compound; space group; system; functional; remark; result
wurtzite GaN; #186; Cr_Ga; r2SCAN with HSE06 band edges; -; photoluminescence linewidth at 300 K for recombination of a valence-band hole with the defect in charge state 0 0.52 eV
MgCu2SiS4; #121; Si_Mg; r2SCAN with HSE06 band edges; -; PL FWHM (300 K, electron capture, initial charge +1) 0.45 eV
MgEr2Se4 spinel; -; Zr_Er; r2SCAN+rVV10 with HSE06 band edges; further charges may be stable; photoluminescence linewidth at 300 K for recombination of a valence-band hole with the defect in charge state 0 0.31 eV
GaZn2AgSe4; #121; F_Se; r2SCAN with HSE06 band edges; -; photoluminescence linewidth at 300 K for recombination of a valence-band hole with the defect in charge state -1 0.34 eV
PdDy2BaO5; #127; Vac_Ba; r2SCAN with HSE06 band edges; further charges may be stable; PL FWHM (300 K, electron capture, initial charge -1) 0.54 eV
zincite (ZnO); -; Pd_Zn; r2SCAN with HSE06 band edges; -; photoluminescence linewidth at 300 K for recombination of a valence-band hole with the defect in charge state 0 0.47 eV
hexagonal perovskite Ta4Ba5O15; -; W_Ta, on the 2c site with fractional coordinates (0, 0, 0.31); r2SCAN with HSE06 band edges; further charges may be stable; photoluminescence linewidth at 300 K for recombination of a valence-band hole with the defect in charge state 0 0.67 eV
ordered Mg0.2Cd0.8S; #160; F_S, site at 0 0 0.35, multiplicity 3, Wyckoff letter a; r2SCAN+rVV10 with HSE06 band edges; -; photoluminescence linewidth at 300 K for recombination of a valence-band hole with the defect in charge state -1 0.49 eV